- cubic diamond (C), substitutional tin atom (Sn_C), neutral, defect concentration 1 × 10²⁰ cm⁻³: r2SCAN + T-matrix and Boltzmann transport (remark: this method missed its lab check) mean phonon-defect scattering rate (4 THz) 9.0 ns⁻¹, mean phonon-defect scattering rate (6 THz) 690 ns⁻¹, mean phonon-defect scattering rate (8 THz) 210 ns⁻¹, mean phonon-defect scattering rate (12 THz) 71 ns⁻¹, mean phonon-defect scattering rate (16 THz) 120 ns⁻¹, mean phonon-defect scattering rate (24 THz) 110 ns⁻¹
- monoclinic Ga2O3, nitrogen replacing oxygen (N_O), 3-coordinated O site shared by two Ga tetrahedra, net charge +1, nitrogen shifted off the lattice site, phonon–carrier scattering omitted, N_defect = 1×10^20 cm^-3: r2SCAN + T-matrix and Boltzmann transport (remark: this method missed its lab check on dopants that give free carriers; the defect's scattering is probably a little low; the longest shear waves are probably too slow) mean phonon-defect scattering rate (1 THz) 0.18 ns⁻¹